Formula; Symmetry; Functional; Heat of formation [eV/atom]
Mg2CdZn2Se5; C2; r2SCAN+rVV10; -1.05